r²SCAN+rVV10 predicts that acetic acid adsorbed on α-quartz SiO2(10-10) with 7.6 vicinal silanols per nm² (coverage 0.76 per nm², intact) has a distortion energy of the surface on adsorption of 0.38 eV, an adsorbate deformation energy of 0.07 eV, an interaction energy between the distorted adsorbate and distorted surface of -1.27 eV and a nonlocal vdW term of the adsorption energy of -0.22 eV. r²SCAN+rVV10 gives SiH2Cl2 adsorbed on fluorinated bixbyite In2O3(111), with 10.1 F per nm² (coverage 0.56 per nm², intact) (remark: one of several forms of this termination; at best metastable, as a reacted form is lower in r2SCAN+rVV10) a distortion energy of the surface on adsorption of 0.56 eV, an adsorbate deformation energy of 0.72 eV, an interaction energy between the distorted adsorbate and distorted surface of -2.03 eV, a nonlocal vdW term of the adsorption energy of -0.35 eV, a change in zero-point energy upon adsorption of 0.04 eV and a highest adsorbate harmonic frequency of 2295 cm-1. r²SCAN+rVV10 predicts that AsH3 adsorbed on fluorinated rutile TiO2(110), with 5.2 terminal F and 5.2 bridging F per nm² (coverage 0.87 per nm², intact) (remark: the surface is metastable, as it has a lower form) has a distortion energy of the surface on adsorption of 0.00 eV, an adsorbate deformation energy of 0.00 eV, an interaction energy between the distorted adsorbate and distorted surface of -0.20 eV, a nonlocal vdW term of the adsorption energy of -0.13 eV, a change in zero-point energy upon adsorption of 0.03 eV and a highest adsorbate harmonic frequency of 2217 cm-1. r²SCAN+rVV10 gives CF2 adsorbed on Si(111), with one F on each top Si atom (coverage 0.87 per nm², intact) (remark: an idealized termination; at best metastable, as a reacted form is lower in r2SCAN+rVV10) a distortion energy of the surface on adsorption of 0.13 eV, an adsorbate deformation energy of 0.01 eV, an interaction energy between the distorted adsorbate and distorted surface of -0.38 eV, a nonlocal vdW term of the adsorption energy of -0.15 eV, a change in zero-point energy upon adsorption of 0.05 eV and a highest adsorbate harmonic frequency of 1236 cm-1.